| Crystal | Symmetry | Method | Result |
|---|---|---|---|
| cubic CmIr2 | Fd-3m | r²SCAN | formation energy with spin-orbit coupling -0.796 eV/atom; states at Fermi level with spin-orbit coupling 0.65 per eV per atom |
| Ce3Cm5N8 | R-3m | r²SCAN | formation energy with spin-orbit coupling -1.624 eV/atom; states at Fermi level with spin-orbit coupling 0.44 per eV per atom |
| trigonal Cm2CCl2 | P-3m1 | r²SCAN+rVV10 | formation energy with spin-orbit coupling -1.604 eV/atom |
| orthorhombic Cm3AsSe2 | Immm | r²SCAN+rVV10 | formation energy with spin-orbit coupling -1.844 eV/atom; states at Fermi level with spin-orbit coupling 0.48 per eV per atom |
| rhombohedral Cm2AsS | R-3m | r²SCAN | formation energy with spin-orbit coupling -1.881 eV/atom; states at Fermi level with spin-orbit coupling 0.39 per eV per atom |
| cubic GaCm3Br3 | Pm-3m | r²SCAN+rVV10 | formation energy with spin-orbit coupling -1.285 eV/atom; states at Fermi level with spin-orbit coupling 0.32 per eV per atom |
| LuCmN2 | R-3m | r²SCAN | formation energy with spin-orbit coupling -1.787 eV/atom; states at Fermi level with spin-orbit coupling 0.07 per eV per atom |
| rhombohedral Pa4CmO10 | R-3m | r²SCAN | formation energy with spin-orbit coupling -3.867 eV/atom; states at Fermi level with spin-orbit coupling 0.61 per eV per atom |
| orthorhombic PaCm2O6 | Immm | r²SCAN | formation energy with spin-orbit coupling -3.637 eV/atom; states at Fermi level with spin-orbit coupling 0.30 per eV per atom |
| monoclinic NaCm2F8 | C2/m | r²SCAN | formation energy with spin-orbit coupling -3.699 eV/atom; states at Fermi level with spin-orbit coupling 0.66 per eV per atom |
| orthorhombic EuAl2CmO6 | Imm2 | r²SCAN | formation energy with spin-orbit coupling -3.373 eV/atom; states at Fermi level with spin-orbit coupling 0.35 per eV per atom |
| tetragonal CuCm2O4 | I4/mmm | r²SCAN | formation energy with spin-orbit coupling -2.717 eV/atom; states at Fermi level with spin-orbit coupling 0.31 per eV per atom |
| orthorhombic Cs2CmNb2O7 | Cmcm | r²SCAN | formation energy with spin-orbit coupling -2.804 eV/atom; states at Fermi level with spin-orbit coupling 0.08 per eV per atom |
| trigonal Rb2CmBr6 | P-3m1 | r²SCAN+rVV10 | formation energy with spin-orbit coupling -1.745 eV/atom; states at Fermi level with spin-orbit coupling 0.60 per eV per atom |
| Cm2Tl3Pb3 | Pmmm | r²SCAN | formation energy with spin-orbit coupling -0.341 eV/atom; states at Fermi level with spin-orbit coupling 0.60 per eV per atom |
| rhombohedral Bi3CmRu4O14 | R-3m | r²SCAN | formation energy with spin-orbit coupling -1.425 eV/atom; states at Fermi level with spin-orbit coupling 0.26 per eV per atom |
| monoclinic CmPN3 | P21 | r²SCAN | formation energy with spin-orbit coupling -0.862 eV/atom; states at Fermi level with spin-orbit coupling 0.16 per eV per atom |
| Cm3PS2 | Immm | r²SCAN | formation energy with spin-orbit coupling -2.016 eV/atom; states at Fermi level with spin-orbit coupling 0.44 per eV per atom |